DFT results

GFN1-xTB (tight binding) run on TiSe3 (P21/m), +1.2% shear strain between [010] and [100] (remark: doubtful) finished: elastic strain energy = 0.148 meV/atom, shear stress = 0.199 GPa
PET-MAD-S 1.6 (machine-learned potential) run on SnSi7 (P3m1), +1.2% isotropic strain within the (0001) plane finished: elastic strain energy = 3.462 meV/atom, average in-plane stress (σxx + σyy)/2 (tensile > 0) = 2.085 GPa
CHGNet 0.3.0+D3(BJ) (machine-learned potential) run on ZnCoSr2O2Se2 (P3m1), under uniaxial strain of -1.5% in the [11-20] direction, other dimensions fixed (remark: not the ground state) finished: elastic strain energy = 1.094 meV/atom, axial stress under uniaxial loading (tensile positive) = -1.181 GPa
WC run on zincblende zinc(II) sulfide, uniaxial [110] strain of +1% finished: elastic strain energy = 0.578 meV/atom, axial stress under uniaxial loading (tensile positive) = 0.968 GPa
MACE-MPA-0 (machine-learned potential) run on AuGeAs2 (C2/m), +2% biaxial strain in the (100) plane finished: elastic strain energy = 6.674 meV/atom, average in-plane stress (σxx + σyy)/2 (tensile > 0) = 2.429 GPa
PET-OMat-S (machine-learned potential) run on ZnRu3 (P-6m2), -1% isotropic strain within the (10-10) plane finished: elastic strain energy = 3.703 meV/atom, average in-plane stress (σxx + σyy)/2 (tensile > 0) = -4.357 GPa
PET-OMAD-S+D3(BJ) (machine-learned potential) run on NbLa2LiO6 (P21/c), shear strain of +3% between the [001] and [010] directions finished: elastic strain energy = 2.198 meV/atom, shear stress = 1.841 GPa
r2SCAN run on Hg3BeS2Se2 (Fmm2), +1% isotropic strain within the (001) plane finished: elastic strain energy = 0.870 meV/atom, average in-plane stress (σxx + σyy)/2 (tensile > 0) = 0.575 GPa
PET-MAD-S 1.6+D3(BJ) (machine-learned potential) run on tricalcium tungstate (C2/m), under uniaxial strain of +3% in the [100] direction, other dimensions fixed finished: elastic strain energy = 8.189 meV/atom, axial stress under uniaxial loading (tensile positive) = 6.537 GPa
LDA run on tantalum phosphide (I41md), -0.8% isotropic strain within the (001) plane finished: elastic strain energy = 2.737 meV/atom, average in-plane stress (σxx + σyy)/2 (tensile > 0) = -3.436 GPa
r2SCAN run on chalcopyrite copper gallium disulfide, uniaxial [110] strain of -3% finished: elastic strain energy = 5.777 meV/atom, axial stress under uniaxial loading (tensile positive) = -3.315 GPa
PET-MAD-S 1.6 (machine-learned potential) run on thortveitite-type indium disilicate, uniaxial [001] strain of +2% finished: elastic strain energy = 2.183 meV/atom, axial stress under uniaxial loading (tensile positive) = 2.965 GPa